Calculated properties

* ZnBeTe2 in Pmc21, at a temperature of 300 K: r²SCAN+rVV10 cubic forces at classical thermal displacements percent of harmonic 19, four phonon percent of heat carrying phonons scattering 10, tunnelling percent of conductivity 0.00
* Nb5Si3 in I4/mcm, at 600 K: DFT-r2SCAN cubic forces at classical thermal displacements percent of harmonic 15, four phonon percent of heat carrying phonons scattering 4, tunnelling percent of conductivity 2
* kotulskite (palladium monotelluride) in P63/mmc, at a temperature of 300 K: DFT-r2SCAN cubic forces at classical thermal displacements percent of harmonic 27, four phonon percent of heat carrying phonons scattering 13, tunnelling percent of conductivity 9
* Ga5P3Te2S in Pmm2, at 600 K: DFT-r2SCAN cubic forces at classical thermal displacements percent of harmonic 23, four phonon percent of heat carrying phonons scattering 18, tunnelling percent of conductivity 2
* Cu2MgCr4S8 in R-3m, at a temperature of 300 K: DFT-r2SCAN cubic forces at classical thermal displacements percent of harmonic 16, four phonon percent of heat carrying phonons scattering 14, tunnelling percent of conductivity 13
* stannite-type Cu2HgGeS4, at a temperature of 300 K: DFT-r2SCAN cubic forces at classical thermal displacements percent of harmonic 23, four phonon percent of heat carrying phonons scattering 31, tunnelling percent of conductivity 7
* AgIn4AlTe8 in P-42m, at a temperature of 600 K: r²SCAN+rVV10 cubic forces at classical thermal displacements percent of harmonic 29, four phonon percent of heat carrying phonons scattering 30, tunnelling percent of conductivity 15
* Ca11Fe2N10 in Cm, at a temperature of 600 K: DFT-r2SCAN cubic forces at classical thermal displacements percent of harmonic 24, four phonon percent of heat carrying phonons scattering 11, tunnelling percent of conductivity 35
* CsI2Br in Pnma, at 300 K: r²SCAN+rVV10 cubic forces at classical thermal displacements percent of harmonic 27, four phonon percent of heat carrying phonons scattering 12, tunnelling percent of conductivity 27
* trirutile magnesium tantalate, at a temperature of 600 K: DFT-r2SCAN cubic forces at classical thermal displacements percent of harmonic 20, four phonon percent of heat carrying phonons scattering 20, tunnelling percent of conductivity 24
* ZnRh2Te4 in Fd-3m, at 300 K: r²SCAN+rVV10 cubic forces at classical thermal displacements percent of harmonic 17, four phonon percent of heat carrying phonons scattering 5, tunnelling percent of conductivity 2
* Be2Ge2As3P in C2, at a temperature of 300 K: DFT-r2SCAN cubic forces at classical thermal displacements percent of harmonic 15, four phonon percent of heat carrying phonons scattering 5, tunnelling percent of conductivity 0.00
* AgAlP2S6 in C2, at 300 K: r²SCAN+rVV10 cubic forces at classical thermal displacements percent of harmonic 16, four phonon percent of heat carrying phonons scattering 24, tunnelling percent of conductivity 18
* CuAl2-type Ta2Ni, at a temperature of 600 K: DFT-r2SCAN cubic forces at classical thermal displacements percent of harmonic 15, four phonon percent of heat carrying phonons scattering 10, tunnelling percent of conductivity 1
* Mg2MnAl3S8 in R-3m, at a temperature of 300 K: DFT-r2SCAN cubic forces at classical thermal displacements percent of harmonic 18, four phonon percent of heat carrying phonons scattering 4, tunnelling percent of conductivity 8
* kyawthuite (bismuth antimonate) in C2/c, at a temperature of 600 K: DFT-r2SCAN cubic forces at classical thermal displacements percent of harmonic 19, four phonon percent of heat carrying phonons scattering 11, tunnelling percent of conductivity 18
* GeSbSe in Pnna, at a temperature of 300 K: r²SCAN+rVV10 cubic forces at classical thermal displacements percent of harmonic 17, four phonon percent of heat carrying phonons scattering 13, tunnelling percent of conductivity 5
* YAlS3 in Pnma, at a temperature of 300 K: DFT-r2SCAN cubic forces at classical thermal displacements percent of harmonic 16, four phonon percent of heat carrying phonons scattering 9, tunnelling percent of conductivity 21
* Cr2NiB2 in Immm, at 600 K: DFT-r2SCAN cubic forces at classical thermal displacements percent of harmonic 19, four phonon percent of heat carrying phonons scattering 6, tunnelling percent of conductivity 1
* SnSi2As4 in P-42m, at a temperature of 600 K: DFT-r2SCAN cubic forces at classical thermal displacements percent of harmonic 22, four phonon percent of heat carrying phonons scattering 13, tunnelling percent of conductivity 2
* AlCrSnO6 in P42nm, at a temperature of 600 K: r²SCAN+U cubic forces at classical thermal displacements percent of harmonic 21, four phonon percent of heat carrying phonons scattering 7, tunnelling percent of conductivity 17
* Sr2FeO3Cl in P4/nmm, at a temperature of 300 K: r²SCAN+U cubic forces at classical thermal displacements percent of harmonic 16, four phonon percent of heat carrying phonons scattering 12, tunnelling percent of conductivity 8
* α-pentatantalum trisilicide, at a temperature of 600 K: DFT-r2SCAN cubic forces at classical thermal displacements percent of harmonic 15, four phonon percent of heat carrying phonons scattering 17, tunnelling percent of conductivity 1
* Zn3GaCr8S16 in R3m, at a temperature of 300 K: DFT-r2SCAN cubic forces at classical thermal displacements percent of harmonic 17, four phonon percent of heat carrying phonons scattering 4, tunnelling percent of conductivity 2